First-principles data

PET-OMat-S (machine-learned potential) gives Sn_Al (site 1 of 2) in Ga3Al2N5 (Cm, #8) (1 in every 6 substituted) a ΔE_sub of 3.89 eV.
rev-vdW-DF2 gives the (001) face of pyrite-type RhSe2 (film 12.2 angstroms in thickness) a vacuum work function of 4.97 eV.
PET-MAD-S 1.6 (machine-learned potential) predicts that 3C-GaP has a Hill-averaged shear modulus G_H of 49.69 GPa, a Young's modulus E in the Hill approximation of 123.0 GPa, an elastic stiffness coefficient c11 of 123.2 GPa, an elastic stiffness coefficient c12 of 55.53 GPa, an elastic stiffness coefficient c44 of 64.31 GPa and a Voigt-Reuss-Hill Poisson ratio ν_VRH of 0.237. In experiments on GaP (F-43m), the shear modulus is 56.5 GPa, the Young's modulus is 140 GPa, the C11 is 143.6 GPa (single crystal, Brillouin scattering), the C12 is 62.03 GPa (zinc blende, 300 K), the C44 is 70.5 GPa (single crystal, 298 K) and the Poisson's ratio is 0.31 (single crystal).
rev-vdW-DF2 predicts that Sb substituting for Te (site 3 of 4) in WMoSe2Te2 (P3m1) (1 in 12) has a ΔE_sub of 1.21 eV.
DFT-r2SCAN gives the (11-20) face of Al2PAs (R3m, #160) (film 9.9 angstroms in thickness) an E_vac − E_VBM of 5.77 eV.
DFT (LDA) gives the (010) face of ZrTi3N4 (C2/m, #12) (film 4.6 angstroms in thickness) a vacuum work function of 3.57 eV.
DFT-PBE gives Ga_Si (next to 5 Si and 5 W) in TaW3Si8 (Fmmm, #69) (1 in every 16 substituted) a DOS near E_F (about ±0.4 eV) of 0.258 states/eV per atom.
HSE06@PBE gives BiNbO4 (P2/c, #13) a computed largest eigenvalue gap in the neighborhood of the Fermi level of 3.724 eV and a computed energy gap between occupied and unoccupied states of 3.724 eV. Measurements on BiNbO4 (phase not stated) find a band gap of 2.6 eV.
PBEsol+D3(BJ) gives the (001) face of CaI2 (Pnnm, #58) (film 13.7 angstroms in thickness) an E_vac − E_VBM of 5.96 eV.
PBE+D3(BJ) gives HfSTe (P63mc, #186) a lattice parameter a of 3.667 angstrom, a unit-cell parameter c of 12.93 angstrom, a theoretical density of 7.454 g/cm³, a mean NN distance of 2.662 angstrom and an average interlayer spacing of 6.467 angstrom.
PBEsol+D3 gives Ga2SbP (P-4m2) a Hill-averaged shear modulus G_H of 39.06 GPa, a Young's modulus E in the Hill approximation of 98.42 GPa, a mixing enthalpy with respect to F-43m GaSb and F-43m GaP of 67.27 meV atom⁻¹, a Voigt-Reuss-Hill Poisson ratio ν_VRH of 0.260, an isotropic aggregate V_P of 4.887 km/s and a shear sound speed (polycrystalline) of 2.783 km/s.
DFT-r2SCAN gives CuIr3 (Pm-3m, #221) (remark: doubtful: it includes the strain energy of another functional's geometry) a mixing energy relative to Ir and Cu in the Fm-3m structure of 220.6 meV atom⁻¹.
DFT (LDA) gives the (001) face of rock-salt AgCl (Fm-3m, #225) (film 21.8 angstroms in thickness) an E_vac − E_VBM of 5.59 eV. When AgCl (Fm-3m) is measured, the ionisation energy is 7.55 eV (UPS).
DFT-r2SCAN predicts that Cu_Mg in rock-salt MgO (1 in every 16 substituted) has a lattice parameter a of 4.197 angstrom, a mean dopant-site bond length (CN = 6) of 2.125 angstrom and a change in average atomic volume of 0.169 %.
DFT-r2SCAN predicts that RuNi2Al3 (P2/m, #10) has a DOS near E_F (about ±0.4 eV) of 0.387 states/eV per atom.
DFT-PBEsol predicts that Ge_I (q = 0) (site 2 of 2) in TlGeI3 (Cmcm, #63) (30-atom simulation cell) has a M_tot per cell of 1 Bohr magnetons and a maximum site-projected spin moment of 0.412 Bohr magnetons.